Formula & Symmetry & Case & Method & Remark & Result \\
\hline
NdSbTe(001) slab & P4/nmm & 9.2-Å-thick slab & DFT (PBEsol) & doubtful & γ_surf 0.42 J m⁻² \\
ZrMoN2 & P-6m2 & S substitutional on N (S_N) (next to 3 Mo and 2 Zr), site fraction 1/16 & r2SCAN+SOC & - & substitutional energy 0.79 eV \\
In2GaSb3 & P3m1 & - & DFT (r2SCAN) & - & a 4.524 angstrom; c lattice constant 22.43 angstrom \\
VSnS2Se2 & P-3m1 & Al substitutional on Sn (Al_Sn), site fraction 1/4 & r2SCAN+D3(BJ) & - & substitutional energy -1.24 eV \\